crystal & symmetry & system & theory & remark & result & experiment \\
\hline
anatase TiO₂ & I4₁/amd & Al-vacancy pair (Al_Ti–V_O), charge +1, atom: O with 1 Al at 1.85 Å and 2 Ti at 1.92 Å, 1.9 Å from the defect & r2SCAN ΔSCF & such values missed their lab check; HSE06 may give another structure & ΔBE(O 1s) vs. defect-free bulk 0.10 eV; initial-state term of ΔEB(O 1s) (defective minus perfect crystal) -0.22 eV; screening contribution to the O 1s binding-energy shift with respect to the pristine crystal 0.32 eV & - \\
vanadium fluoride (VF₅) & Pnma & - & rev-vdW-DF2 & not checked against measurements; has imaginary modes & ΔHf -2.8 eV atom⁻¹ & formation enthalpy = -1481 kJ/mol, or -2.558 eV/atom (orthorhombic) \\
TiN(111) with θ(O) = 1 at the next N sites and θ(H) = 1/3 on top of the O & - & tricarbonyl(trimethylenemethane)ruthenium adsorbed, 0.93 nm² cell & r2SCAN+rVV10 & not checked against measurements & non-dissociative adsorption energy (negative if bound) -0.73 eV & - \\
NbN & Fm-3m & in shear on (111) along [11-2], other stresses relaxed & DFT-PBEsol & the same calculation in r2SCAN missed its lab check; in r2SCAN the structure is unstable, or nearly so, even before it's strained; earlier instabilities weren't tested & ideal shear strength τ_max (first peak of true stress vs. strain) 12.7 GPa & - \\
indium gallium zinc oxide (InGaZnO₄) & P2/m & Li on the Zn site (Li_Zn), with its cations ordered, net spin 2 μB at charge +1 and 1 μB at charge 0 & DFT-HSE06 & such energies were too low in their lab check & vertical emission energy for recombination of a conduction band electron with the defect in charge state +1 1.64 eV; vertical optical ionization energy, hole to the valence band, initial charge state +1 1.38 eV & - \\
beta-Si₃N₄ & - & Ti interstitial (Tiᵢ), net spin 1 μB at charge -1 and 0 μB at charge -2 & DFT-HSE06 & one charge is never the lowest (negative U) & generalised configuration coordinate offset ΔQ between the -1 and -2 charge states 2.12 amu^½ Å; ΔR_max between charge states -1 and -2 0.19 angstrom & - \\
a single Rh adatom at an A step (with a square microfacet), with Al in every second site of its edge, of Rh(111) & - & - & transition-state theory on RPBE with PBEsol's prefactor & the same calculation in r2SCAN+rVV10 missed its lab check on barriers; the added element's arrangement is assumed; only a scale, as the barrier is under 3 kT & terrace diffusion hop rate per path at 400 °C 1.6e+11 s⁻¹ & - \\
gas-phase ion-pair formation e⁻ + SnMe3(GeH3) → SnMe2(GeH3)⁺ + CH3⁻ + e⁻ & - & - & B2GP-PLYP-D3(BJ)//ωB97X-D3(BJ) & not checked against measurements & thermochemical threshold at 0 K 9.28 eV & - \\
bare monoclinic-phase HfO₂ (-111) substrate & - & O atom (bonded to C, and to Hf of the surface; O-C 1.27 Å, O-surface Hf 2.19 Å) of intact adsorbed Mo(CO)6, coverage 0.76 per nm² & PBEsol ΔSCF on r2SCAN+rVV10 geometries & its lab check passed, but had no case like this & BE(O 1s) relative to E_vac of the surface prior to adsorption (single-line experimental calibration) 536.50 eV; O 1s binding energy shift relative to the substrate peak 0.85 eV & - \\
CC(O)CHCO* → OCCHCO* + C* on Ru(10-11) & - & - & rev-vdW-DF2 & - & C–C distance at the transition state (breaking bond) 1.96 angstrom; ν_imag of the transition state (magnitude, slab frozen) 417 cm⁻¹; net atomic Bader charges summed over the adsorbate in the transition state -1.38 e; ZPE(TS) − ZPE(reactant state) -0.08 eV & - \\
an adlayer of CuCp on Al-terminated θ-CuAl2(001) & - & 1.83 nm² cell & RPBE//rev-vdW-DF2 & not checked against measurements; the surface itself rearranges & E_f per adsorbate at 3.8 nm⁻² (average, referenced to Cu(s), CH₄(g) and H₂(g)) 6.99 eV; E_f per adsorbate at 4.4 nm⁻² (average, referenced to Cu(s), CH₄(g) and H₂(g)) 7.13 eV; E_f per adsorbate at 4.9 nm⁻² (average, referenced to Cu(s), CH₄(g) and H₂(g)) 7.39 eV; E_f per adsorbate at 5.5 nm⁻² (average, referenced to Cu(s), CH₄(g) and H₂(g)) 7.58 eV & - \\
zincblende GaAs & F-43m & missing Ga atom (V_Ga), charge 0, spin 3/2, about C3v symmetry, nucleus: As with 4 Ga at 2.45 to 2.47 Å, 6.9 Å from the atom with the most spin, mean of 6 alike & DFT-HSE06 & the isotropic part lacks core polarization; in a test radical the isotropic part was over 25% off the all-electron value & ⁷⁵As principal hyperfine coupling constant of smallest magnitude -0.80 MHz; ⁷⁵As principal hyperfine coupling constant of intermediate magnitude -1.10 MHz; ⁷⁵As hyperfine principal component Azz (largest in magnitude) 17.0 MHz & - \\
non-crystalline In–Ga–Zn oxide with [In]:[Ga]:[Zn] = 3:1:2 & - & In atom (neighbours O at 2.09, 2.10, 2.16, 2.17, 2.37 and 2.41 Å; nearest metal Ga at 3.14 Å; 2.84 Å from the defect) at interstitial H (charge +1; as a hydroxyl; nearest metals Ga at 2.7 Å, In at 2.8 Å, In at 2.8 Å, In at 2.8 Å and Zn at 2.9 Å) & HSE06 on r2SCAN geometries & such values missed their lab check, which had only other elements; a learned potential made the glass; includes a lasting rearrangement of the glass & nuclear quadrupole interaction constant C_Q(¹¹⁵In) 341 MHz; electric field gradient asymmetry parameter 0.20 & - \\
α-Al2O3 & R-3c & S on O's site, net spin 0 μB at charge +4 and 1 μB at charge +3 & HISS & it has rearranged away from the named sites; one charge is never the lowest (negative U); an unsure charge correction; such values missed their lab check & emission FWHM at 0 K for hole capture in charge state +3 0.89 eV & - \\
the gas-phase dissociative electron attachment e⁻ + RhCp(PF3) → Rh(PF3)⁻ + Cp & - & - & PBE0-D3(BJ)//ωB97X-D3(BJ) & not checked against measurements; a ground state's spin is unsure & thermochemical threshold at 0 K 1.56 eV & - \\
gaseous GaCl2(OiPr) & - & name: dichloro(isopropoxo)gallium & binary-encounter-Bethe (BEB) theory on Hartree-Fock orbitals with an ωB97M-V threshold & not checked against measurements & Maxwellian-averaged ionization rate coefficient at an electron temperature of 2 eV 2e-16 m³/s; Maxwellian-averaged ionization rate coefficient at an electron temperature of 3 eV 2.2e-15 m³/s; Maxwellian-averaged ionization rate coefficient at an electron temperature of 5 eV 1.8e-14 m³/s; Maxwellian-averaged ionization rate coefficient at an electron temperature of 10 eV 1.1e-13 m³/s & - \\
barium germanide (BaGe) & Cmcm & axes c < a < b & r2SCAN + Boltzmann transport with electron-phonon scattering & this method missed its lab check & electrical resistivity due to phonon scattering at 295 K, current along a 70.5 μΩ-cm; ρph along the b axis at 295 K 333 μΩ-cm; phonon-limited electrical resistivity along c at 295 K 35.6 μΩ-cm; phonon-limited ρ (295 K, from direction-averaged σ) 66.2 μΩ-cm; electron mean free path λ at 295 K, from the ρλ product and the phonon-limited resistivity 9.85 nm & - \\
4H-SiC & P6₃mc & B-C pair (B_Si–Cᵢ), 4H polytype, charge -1, on the Si site with 4 C at 1.88 to 1.89 Å & DFT-r2SCAN & such values missed their lab check & Si 2p core-electron binding energy shift ΔCEBE referenced to defect-free bulk (initial-state model, mean of 2 atoms at a distance of 3.1 Å from the defect centre) -0.49 eV; Si 2p core-electron binding energy shift ΔCEBE referenced to defect-free bulk (initial-state model, mean of 2 atoms at a distance of 3.2 Å from the defect centre) -0.57 eV; Si 2p core-electron binding energy shift ΔCEBE referenced to defect-free bulk (initial-state model, mean of 2 atoms at a distance of 3.3 Å from the defect centre) -0.34 eV; initial-state C 1s BE shift vs. pristine bulk (one atom, 3.5 Å from defect center) -0.63 eV; C 1s core-electron binding energy shift ΔCEBE referenced to defect-free bulk (initial-state model, mean of 2 atoms at a distance of 4.6 Å from the defect centre) -0.53 eV & - \\
AsH2(tBu) adsorbed on bare Cu(111) & - & coverage 1.14 per nm², intact & vdW-DF2 & - & d_min(As_ads-Cu_surf) 2.57 angstrom & - \\
gaseous Fe(NO) & - & name: nitrosyliron & PBE0-D3(BJ)//ωB97X-D3(BJ) & not checked against measurements; a ground state's spin is unsure & IP_vert 7.37 eV; IE_ad 7.24 eV; E(neutral) − E(anion) with both at the neutral equilibrium geometry 1.19 eV; adiabatic electron affinity 1.23 eV & - \\
initially bare C-type (bixbyite) In₂O₃(111) after HCl adsorption to a surface coverage of 1.7 per square nanometer & - & reaction HCl(g) → HCl(surface, split or whole), 1.78 nm² cell & rev-vdW-DF2//r2SCAN+rVV10 & not checked against measurements & mean reaction energy between zero coverage and this coverage -2.31 eV; average ΔE of reaction over the coverage range from 0.6 per nm² to the present coverage -2.25 eV & - \\
cubic Y₂O₃ & Ia-3 & Na on the Y site (Na_Y), on the 8a site with 6 O neighbours at a mean 2.28 Å & r2SCAN with HSE06 band edges + a polaron self-interaction correction & - & zero-phonon energy for electron capture at a centre of charge -1 4.14 eV; E_rel (e⁻ capture at q = -1) 1.12 eV; mean phonon energy of the q → q − 1 electron-capture transition with q = -1 49 meV; lower limit of the Huang-Rhys parameter for electron capture at q = -1 22.9; classical nonradiative multiphonon (NMP) barrier for electron capture in charge state -1 2.02 eV; PL FWHM (300 K, electron capture, initial charge -1) 0.64 eV & - \\
one Ti atom filling a single Sc vacancy 0.2 Å beneath the Al/Sc-terminated (111) facet of Al₃Sc & - & - & rev-vdW-DF2 & this method missed its lab check on pure metals & E_f(Ti_Sc) with respect to solid Ti and Sc 0.17 eV; segregation energy relative to the equivalent site 4.9 Å below the surface (negative if this site is favored) -0.16 eV & - \\
gas-phase reaction Ge(NEt2)2 → Ge(NEt2) + NEt2 & - & - & a collision-limit estimate on ωB97M-V//PBE0-D3(BJ) & not checked against measurements & log10 of an upper bound on the high-pressure rate constant in s⁻¹ at 200 °C -10.0; log10 of an upper bound on the high-pressure rate constant in s⁻¹ at 300 °C -4.7; log10 of an upper bound on the high-pressure rate constant in s⁻¹ at 400 °C -1.0 & - \\